DFT results

compound	system	method	remark	result
cyclo[CH(O)CHCHCHCHCH](ads) + O(ads) → cyclo[CCHCH(O)CHCHCH](ads) + OH(ads) on Ru(0001)	-	r²SCAN+rVV10//rev-vdW-DF2	not checked against measurements	reaction energy relative to isolated adsorbed species, without coadsorbate interactions 1.09 eV
CH$_{2}$C_ads → CHC_ads + H_ads on silicon-terminated NbSi$_{2}$(10$\bar{1}$2)	-	optB88-vdW//rev-vdW-DF2	not checked against measurements	reaction energy relative to isolated adsorbed species, without coadsorbate interactions -0.16 eV
reaction IrCp(CO)2* + H* → Ir(CO)2* + CpH* on Ir(211)	-	RPBE//rev-vdW-DF2	this method puts whole depositions too far uphill; a pose with a barely broken bond is lower	reaction energy relative to isolated adsorbed species, without coadsorbate interactions -0.92 eV
reaction Sc(Cp)* → Sc(cyclo[CCHCHCHCH])* + H* on Al/Sc-terminated Al3Sc(111) precovered with 13.8 Al per nm²	1.16 nm² cell	optB88-vdW//rev-vdW-DF2	this method puts whole depositions too far uphill; the surface itself rearranges	reaction energy relative to isolated adsorbed species, without coadsorbate interactions 0.37 eV
(101)-oriented α-cristobalite SiO$_{2}$ with surface Si–H species at an areal density of 4.9 nm⁻²	reaction Ru(tmm)(CO)3 → Ru(tmm)(CO)2* + CO (Ru(tmm)(CO)3 = tricarbonyl(trimethylenemethane)ruthenium), 1.63 nm² cell	optB88-vdW//r²SCAN+rVV10	not checked against measurements	overall energy change of reaction from isolated reactants to isolated products 1.11 eV
reaction Mo((CH3)3CN)2(N(CH3)2)2* → Mo((CH3)3CN)2(N(CH3)2)* + N(CH3)2* on Si-terminated Mo3Si(110)	-	rev-vdW-DF2	this method puts whole depositions too far uphill	reaction energy relative to isolated adsorbed species, without coadsorbate interactions -0.76 eV
the reaction TiI* → Ti* + I* on Al-terminated γ-TiAl(110)	-	optB88-vdW//rev-vdW-DF2	this method puts whole depositions too far uphill	reaction energy relative to isolated adsorbed species, without coadsorbate interactions 0.84 eV
bare Cu(111) surface	reaction PhSH → SPh* + H* (by S-H scission; PhSH = benzenethiol), 0.88 nm² cell	rev-vdW-DF2//r²SCAN+rVV10	not checked against measurements	energy change of reaction from isolated reactants to adsorbed products -1.50 eV
fluorinated m-HfO$_{2}$($\bar{1}$11) with 18.3 F/nm²	ligand transfer F* + BCl3 → Cl* + BFCl2, which hands Cl to a top Hf atom (originally bonded to 5 F and 3 O), 1.31 nm² cell	r²SCAN+rVV10	not checked against measurements; a surface atom is also pulled from its site; the starting site has a lower form; the surface is metastable, as it has a lower form	ΔE$_{rxn}$ (separated reactants → adsorbed products, before desorption) -0.10 eV
*CH$_{2}$CHC → *CHCHC + *H on C54-TiSi$_{2}$(111) (Si-terminated)	-	optB88-vdW//rev-vdW-DF2	not checked against measurements	reaction energy relative to isolated adsorbed species, without coadsorbate interactions 0.05 eV
the reaction CH2CCH* → CH2C* + CH* on Co(0001)	-	r²SCAN+rVV10//rev-vdW-DF2	not checked against measurements	reaction energy relative to isolated adsorbed species, without coadsorbate interactions 0.77 eV
surface reaction Al(N(CH$_{3}$)$_{2}$)2Cl(ads) → Al(N(CH$_{3}$)$_{2}$)2(ads) + Cl(ads) on IrAl(110) with mixed Al/Ir termination	-	rev-vdW-DF2	this method puts whole depositions too far uphill	reaction energy relative to isolated adsorbed species, without coadsorbate interactions 0.23 eV
low-k organosilicate glass (SiCOH) with a 2:3 CH3:Si ratio (Si$_{27}$C$_{18}$O$_{45}$H$_{54}$ supercell)	reaction Si-O + H2O → Si-OH + H-O of one molecule with one Si-O bond, mean over 3 typical bonds	PBE0-D3(BJ) on r²SCAN+rVV10 geometries	the same calculation in r2SCAN+rVV10 missed its lab check on reaction energies; the glass is a bond-switching model	reaction energy ΔE referenced to the isolated molecule and the bare glass, negative if favorable 0.08 eV
the reaction BH* → B* + H* on Mo(110) precovered with 10.7 F per nm²	1.12 nm² cell	r²SCAN+rVV10//rev-vdW-DF2	not checked against measurements; the layer rearranges into a higher form than its reference, and a lower one may exist; the layer has a lower arrangement that the search missed	reaction energy relative to isolated adsorbed species, without coadsorbate interactions 0.19 eV
reaction Rh(CH$_{2}$CHCH$_{2}$)(CO)* → Rh(CH$_{2}$CHCH$_{2}$)* + CO* on Si-terminated MnP-type RhSi(011) (axes b < a < c)	-	r²SCAN+rVV10//rev-vdW-DF2	this method puts whole depositions too far uphill	reaction energy relative to isolated adsorbed species, without coadsorbate interactions 0.49 eV
Si(001)-2×1 surface with a single subsurface C atom beneath the reactive site, otherwise clean	reaction Cl* + H* → HCl(g) (recombinative desorption) at the two atoms of one dimer (Si-Cl and Si-H), 2.36 nm² cell	r²SCAN+rVV10	not checked against measurements	E$_{rxn}$ to fully separated products 3.12 eV
WO$_{2}$I$_{2}$(ads) → WO$_{2}$I(ads) + I(ads) on Si-terminated tetragonal WSi$_{2}$(112)	-	rev-vdW-DF2	this method puts whole depositions too far uphill; the surface itself rearranges	reaction energy relative to isolated adsorbed species, without coadsorbate interactions -0.98 eV
amorphous SrTiO3	reaction Ti-O + H2O → Ti-OH + H-O of one molecule with one Ti-O bond, at one 1.78 Å bond picked as typical, with the attacked Ti bonded to 4 O, and the leaving O to 1 Ti and 3 Sr at angles of 99°, 108° and 133° to the bond	r²SCAN on r²SCAN+rVV10 geometries	the same calculation in r2SCAN+rVV10 missed its lab check on reaction energies; a learned potential made the glass; other bonds change too; the search is unsure in glasses with a metal; the attacked bond doesn't fully break	reaction energy ΔE referenced to the isolated molecule and the bare glass, negative if favorable 0.07 eV
SiF$_{3}$* → SiF$_{2}$* + F* step on ruthenium/silicon-terminated CsCl-type RuSi(110)	-	r²SCAN+rVV10//rev-vdW-DF2	not checked against measurements	reaction energy relative to isolated adsorbed species, without coadsorbate interactions 0.76 eV
C6* (chain) → 2 CCC* on Al-terminated Al$_{3}$Ti(110)	chain-C6: a chain of bare carbon atoms	optB88-vdW//rev-vdW-DF2	not checked against measurements	reaction energy relative to isolated adsorbed species, without coadsorbate interactions -2.00 eV
splitting of the PH adsorbate into hydrogen and phosphorus adatoms on the silicon-terminated (011) face of IrSi (unit-cell edges b < a < c)	-	optB88-vdW//rev-vdW-DF2	not checked against measurements	reaction energy relative to isolated adsorbed species, without coadsorbate interactions 0.24 eV
H-covered Si(001)-2×1 with rebonded SB steps	reaction H* + H* → H2(g) (recombinative desorption) at the two atoms of the upper terrace's last dimer (Si-H and Si-H), 4.73 nm² cell	HSE06-D3(BJ)//r²SCAN+rVV10 with a CCSD(T) cluster correction	not checked against measurements; a bare dimer is flat rather than buckled in some state	reaction energy with products still adsorbed 1.99 eV
amorphous Al$_{2}$O$_{3}$ with 7.2 OH/nm²	reaction SiMe3Cl → SiMe3* + Cl* (SiMe3Cl = chlorotrimethylsilane), 1.11 nm² cell	optB88-vdW//r²SCAN+rVV10	not checked against measurements; one patch of a glass that a learned potential made; the slab has a lower form	energy change of reaction from isolated reactants to adsorbed products -0.51 eV
amorphous TiO$_{2}$ with 4.1 OH/nm²	reaction O-H* + HfCl4 → O-HfCl3* + HCl at a full inhibitor layer of 3-hexyne (bound by hexyne + H* → C6H11*; 2.7 per nm²), 1.46 nm² cell	optB88-vdW//r²SCAN+rVV10	not checked against measurements; one patch of a glass that a learned potential made; the separated products may be too high	overall energy change of reaction from isolated reactants to isolated products -0.53 eV